| formula | symmetry | system | functional | remark | net spin within the atom's Voronoi cell [electrons] |
|---|---|---|---|---|---|
| Si-I | - | Ir_{i}, charge 0, spin 1/2, about Cs symmetry, nucleus: Si with 1 Ir at 2.33 Å and 4 Si at 2.33 to 2.60 Å, with the most spin | r2SCAN on HSE06 geometries | - | 0.186 |
| 3C-SiC | F-43m | vacancy of C, 3C polytype, charge +1, spin 1/2, about Cs symmetry, nucleus: Si with 4 C at 1.88 to 1.89 Å, 3.03 Å from the atom with the most spin, mean of 4 alike | PBEsol on HSE06 geometries | not a gapped ground state in this method | 0.008 |